Simulation summary

1. Ag3PuF8 (C2/m): DFT (r2SCAN) total magnetic moment per atom 0.0 Bohr magnetons per atom
2. Ag2CuPdBr6 (P1): r2SCAN+rVV10 total magnetic moment per atom 0.0 Bohr magnetons per atom
3. ScIn (Cmcm): DFT (r2SCAN) total magnetic moment per atom 0.2 Bohr magnetons per atom
4. Mn3Fe (Pmm2): DFT (r2SCAN) total magnetic moment per atom 0.0 Bohr magnetons per atom
5. Rb2KCdF6 (P-1): DFT (r2SCAN) total magnetic moment per atom 0.1 Bohr magnetons per atom
6. Ti4Ru3Pd (Pmmm): DFT (r2SCAN) total magnetic moment per atom 0.0 Bohr magnetons per atom
7. Ra2ScAmO6 (Fm-3m): DFT (r2SCAN) total magnetic moment per atom 0.0 Bohr magnetons per atom
8. Sr3RuO6 (P1): DFT (r2SCAN) total magnetic moment per atom 0.1 Bohr magnetons per atom